Simulation summary

Within GGA-PBEsol, Cs2KNb3O9 (P3m1) (remark: doubtful) is found to have a hole mass (harmonic mean over directions) of 1.868 m_e. Bi2S2Se (R-3m) was studied in LDA (VWN), where its hole mass (harmonic mean over directions) equals 0.721 m_e. Within BEEF-vdW, ordered Mg0.25Cd0.75Se0.25Te0.25S0.5 (Amm2) is found to have a hole mass (harmonic mean over directions) of 0.369 m_e, a highest zone-centre vibration of the computed cell of 325.3 cm⁻¹ and an energy of mixing from MgCd3SeTe3 and MgCd3SeS3 in the Amm2 structure of 27.31 meV/atom. BiSbSSe2 (P3m1) was studied in r2SCAN+rVV10, where its hole mass (harmonic mean over directions) equals 0.321 m_e. Within rVV10, SnGe3Se2Te2 (R3m) is found to have a hole mass (harmonic mean over directions) of 0.272 m_e. ScAsO4 (P2/c) was studied in DFT-LDA, where its hole mass (harmonic mean over directions) equals 2.714 m_e. Within SG4, As2GeO5 (Cmc21) is found to have a hole mass (harmonic mean over directions) of 1.918 m_e. AlZn2CuTe4 (I-42m) was studied in r2SCAN+D4, where its hole mass (harmonic mean over directions) equals 0.320 m_e. NaYSTe (Cmmm) was studied in r²SCAN, where its hole mass (harmonic mean over directions) equals 0.342 m_e and its highest zone-centre vibration of the computed cell equals 291.4 cm⁻¹. Rb2AgNbO4 (I-4) was studied in r2SCAN+D3(BJ)-ATM (remark: doubtful), where its hole mass (harmonic mean over directions) equals 3.617 m_e. AlTlPAs (Cc) was studied in rev-vdW-DF2 (remark: doubtful: the gap is so narrow that the bands may be inverted), where its hole mass (harmonic mean over directions) equals 0.054 m_e. Within r²SCAN, RhYH6 (R-3m) is found to have a hole mass (harmonic mean over directions) of 0.266 m_e.